Computed values

SiMe3F adsorbed on Ru(0001), with a quarter layer of O in hcp hollows (2×2), coverage 0.99 per nm², intact
functional: r²SCAN+rVV10
shortest bond from adsorbate F to surface Ru: 2.27 Å
largest change in Si-F bond length on adsorption: 0.042 Å

HF adsorbed on the clean RuO2(110) surface, coverage 0.85 per nm², reacted: split into F (on Ru) and H (on O), 1 F-H bond opened
functional: RPBE
remark: the slab's magnetism is unchecked
shortest bond from adsorbate F to surface Ru: 1.95 Å